Q: What does r2SCAN+U give for ferrous metasilicate (FeSiO$_3$) [C2/c]?
A: The density is 4.07 g/cm³.
Experiment gives FeSiO3 (ferrosilite, orthorhombic, Pbca) a density of 3.96 g/cm³.

Q: What does r2SCAN give for lead manganite (PbMnO$_3$) [Fd-3m]?
A: The density is 8.39 g/cm³, the energy above competing phases is 175 meV/atom, the cohesive energy is 4.51 eV/atom and the states at Fermi level is 0.57 per eV per atom.

Task: estimate the r2SCAN result for Eu$_2$ScSbO$_6$ [C2/m].
Answer: density 7.24 g/cm³ and cohesive energy 5.71 eV/atom

Task: estimate the r2SCAN+D4 result for As8S14 [P-1].
Answer: density 3.20 g/cm³ and energy above competing phases 86 meV/atom

Task: estimate the r2SCAN result for KNiSnO4 [C2].
Answer: density 4.62 g/cm³, energy above competing phases 19 meV/atom and cohesive energy 4.46 eV/atom

Q: What does r2SCAN give for Mg$_5$Ni$_3$Ga$_2$ [Cmcm] (no spin)?
A: The density is 4.36 g/cm³, the cohesive energy is 2.96 eV/atom and the states at Fermi level is 0.449 per eV per atom.

Q: What does PBE give for B1 vanadium carbide?
A: The density is 5.83 g/cm³, the energy above competing phases is 86 meV/atom, the cohesive energy is 7.06 eV/atom and the states at Fermi level is 0.57 per eV per atom.
Experiment gives it a density of 5.8 g/cm³ and a cohesive energy of 6.865 eV per atom (NaCl-type).

Task: estimate the r2SCAN result for Hg2ScAlF6 [Fm-3m].
Answer: density 7.25 g/cm³, energy above competing phases 415 meV/atom and cohesive energy 4.22 eV/atom

Q: What does r2SCAN give for Fe4BP [P-6]?
A: The density is 7.23 g/cm³, the energy above competing phases is 20 meV/atom, the cohesive energy is 4.97 eV/atom and the states at Fermi level is 0.43 per eV per atom.

Task: estimate the r2SCAN result for Mo$_3$SI$_4$ [C2/m] (no spin).
Answer: density 4.87 g/cm³ and cohesive energy 3.65 eV/atom

Q: What does r2SCAN give for NdCu2Ga2 [I4/mmm]?
A: The density is 7.72 g/cm³, the energy above competing phases is 42 meV/atom and the states at Fermi level is 0.48 per eV per atom.

Task: estimate the PBE result for LaPdAuInBi [P4/nmm].
Answer: density 10.16 g/cm³, energy above competing phases 104 meV/atom, cohesive energy 3.79 eV/atom and states at Fermi level 0.39 per eV per atom